According to LDA, AlIn$_2$ScN$_4$ (#166) has an electron band mass of 0.48 m₀.

At the r2SCAN level, MoZr$_2$N (#71) shows a D(E) averaged from about 0.2 eV below to about 0.2 eV above E$_F$ of 0.680 states/eV per atom, a ⟨v$_F$⟩ of 3.012 10⁵ m/s, a direction-averaged Drude plasma frequency of 3.532 eV and a directionally averaged resistivity–mean free path product of 13.79 10⁻¹⁶ Ω m².